{"compound": "aqueous-phase oxidation of In(OH)₂(H₂O)-PH₂ (a model cluster for InP) with Br₂ at the In-P bond", "system": "multistep oxidation in 1 M etchant with 3 extra explicit solvent waters", "method": "ωB97M-V/SMD//B3LYP-D4", "remark": "this method missed its lab check; no saddle was found, so a constrained structure stands in for it; includes the metal's uptake of water; the metal may hold too few waters", "electronic energy of the first transition state relative to the separated reactants (P-Br forms and Br-Br breaks) [kJ/mol]": -62.1, "relative electronic energy of TS2 (P–Br bond forming, separated reactants = 0) [kJ mol⁻¹]": -248.4}
{"compound": "H₃O⁺-assisted cleavage of the Al–O bond by HF in water for the Al(OH)F(H₂O)-OAl(OH)₂(H₂O) cluster model of Al₂O₃", "system": "via initial addition of the incoming ligand to the metal, 1 M etchant as a preformed complex, 3 added explicit waters", "method": "ωB97M-V/SMD//B3LYP-D4", "remark": "this method missed its lab check; includes the metal's uptake of water; the metal may hold too few waters; forms with a further bridge, which can be much lower, were left out", "ΔE‡_el (separated reactants → TS1, Al-F bond formation) [kJ mol⁻¹]": -145.5, "electronic energy of TS2 (Al-O bond cleavage) relative to the separated reactants [kJ mol⁻¹]": -160.3, "electronic energy of the exit-channel complex relative to the separated-reactant asymptote [kJ mol⁻¹]": -174.5}
{"compound": "aqueous cleavage of the Sn-O bond of Sn(CH3)(OH)2-OSn(OH)2CH3 (a cluster model of a tin-oxo resist) by acetic acid", "system": "3 added explicit waters, c(etchant) = 1 mol/L, via initial addition of the new group to the metal", "method": "ωB97M-V/SMD//B3LYP-D4", "remark": "this method missed its lab check; the vibrations don't confirm a saddle; includes the metal's uptake of water; the metal may hold too few waters; forms with a further bridge, which can be much lower, were left out", "electronic energy of the first transition structure (Sn–O formation accompanied by H transfer) measured from the reactants at infinite separation [kJ mol⁻¹]": -79.8}
{"compound": "breaking of the Si-N bond by OH⁻(aq) in SiN_x modeled as the cluster SiF₃-N(SiH₃)₂", "system": "2 additional explicit water molecules, 1 M etchant, associative mechanism", "method": "ωB97M-V/SMD//B3LYP-D4", "remark": "this method missed its lab check; no saddle was found, so a constrained structure stands in for it", "electronic energy of the first transition structure (Si–O formation accompanied by H transfer) measured from the reactants at infinite separation [kJ mol⁻¹]": -24.6}